* GeInN3Zn (space group P2_1, #4), neutral V_Zn defect, 36-atom cell: GGA-PBEsol net spin magnetisation per cell 2 Bohr magnetons, maximum local spin moment 0.434 Bohr magnetons
* Ac2MnO2Se2 (space group P-1, #2), neutral V_O defect, 28-atom cell: GGA-PBEsol net spin magnetisation per cell 0.000 Bohr magnetons, maximum local spin moment 3.920 Bohr magnetons
* KLaO2 (space group P6_3/mmc, #194), neutral V_K defect, 32-atom cell: SCAN+rVV10 net spin magnetisation per cell 1 Bohr magnetons, maximum local spin moment 0.072 Bohr magnetons
* Cr3InMg2S8 (space group R-3m, #166), P_S defect (next to 3 Cr and 1 Mg), 1 in 16: r²SCAN (remark: not the ground state) net spin magnetisation per cell 17 Bohr magnetons, maximum local spin moment 2.908 Bohr magnetons
* ordered HfSe1.5Te0.5 (space group P2/m, #10), neutral V_Se defect (site 3 of 3), 24-atom cell: r2SCAN+D3(BJ) (remark: doubtful: the moment doesn't fit the electron count, so bands are partly filled on this k-mesh) net spin magnetisation per cell 1.704 Bohr magnetons, maximum local spin moment 0.209 Bohr magnetons
* MgO2 (magnesium peroxide) (space group Pa-3, #205), Al_Mg defect, 1 in 16: HSE net spin magnetisation per cell 1 Bohr magnetons, maximum local spin moment 0.067 Bohr magnetons
* NaHF2 (sodium hydrogen difluoride) (space group Pnnm, #58), neutral V_H defect, 32-atom cell: LDA net spin magnetisation per cell 1 Bohr magnetons, maximum local spin moment 0.443 Bohr magnetons
* Ba2BrH3 (space group P-3m1, #164), O_H defect (12-fold site), 3.7% O: r2SCAN+D3(BJ) (remark: doubtful) net spin magnetisation per cell 0.486 Bohr magnetons, maximum local spin moment 0.059 Bohr magnetons